r2SCAN predicts that the (11-20) face of wurtzite aluminium antimonide (10.9 Å film) has an ionization energy of 5.21 eV. In the lab, AlSb (F-43m) shows an ionisation energy of 5.2 eV.

HSE06@PBE predicts that the (11-20) face of In2AlSb3 (space group P3m1) (6.8 Å film) has an ionization energy of 4.97 eV.